Computed values

[r2SCAN+rVV10] orthorhombic CsGdIn7Ga3Te12 in I222, no. 23: mean atomic volume = 32.6 Å³ per atom
[DFT (r2SCAN)] rhombohedral GdSc15O24 in R-3, no. 148: mean atomic volume = 12.1 Å³ per atom